DFT results

Crystal & System & Method & Distance between the tantalum solute and its closest copper neighbor [angstrom] & Ta solute charge from Bader analysis [e] & Voronoi polyhedral volume of the Ta solute atom [Å3] \\
\hline
fcc Cu Σ13 (510)[001] symmetric tilt grain boundary containing Ta & ground-state solute position, one solute per 0.98 nm² of boundary & r2SCAN & 2.66 & 1.26 & 15.1 \\